Crystal & Symmetry & Theory & Hole mass (harmonic mean over directions) [m_e] \\
\hline
Rb2GeBr2I2 & I4/mmm & LDA & 0.116 \\
Sn$_4$PbO$_9$ & No. 5 & r²SCAN & 2.059 \\